DFT results

According to WC, the copper indium rhodium oxide Cu₃In₂RhO₆ (C2/m, no. 12) has a hole effective mass (harmonic mean over directions) of 1.246 m_e.
At the LDA level, the calcium yttrium tin carbide CaY₂SnC (P4/mmm, no. 123) (remark: without LO-TO splitting) shows a highest-frequency Γ mode without LO–TO splitting of 439 cm^-1.
According to PBEsol, LiCa₂PSe (P4/mmm, no. 123) (-4.5% biaxial strain in (001), no Poisson relaxation) has an energy difference ΔE with respect to the unstrained lattice of 47.80 meV/atom and a half-trace of the in-plane stress tensor (compression negative) of -7.425 GPa.
At the SCAN level, KBaBO₃ (C2/m, no. 12) shows a calculated bandgap of 3.97 eV.
According to PBEsol+DMFT, TaVSi₂As₂ (P4mm, no. 99) has a long-time d-shell moment in the paramagnet (maximum over sites) of 0.083 μ_B, a largest instantaneous d-shell magnetic moment of 1.800 μ_B and a mass enhancement factor of 1.108.
According to HSE06, Co4As3PSeS3 (R3) has a maximum zone-centre phonon frequency ω_max of the modelled cell of 425.8 cm^-1 and a mixing energy relative to Co₄P₄SeS₃ and Co₄As₄SeS₃ in the R3 structure of -1.419 meV/atom.
According to SCAN, Heusler NbRu2Ga (Fm-3m) has a D(E) averaged from about 0.2 eV below to about 0.2 eV above E_F of 0.035 states/eV per atom.
According to LDA (VWN), CaPd2Sn (R-3m) (+3% uniaxial strain along [1-100]) has a D(E) averaged from about 0.2 eV below to about 0.2 eV above E_F of 0.505 states/eV per atom and a mean Fermi velocity ⟨v_F⟩ of 7.024 10⁵ m/s.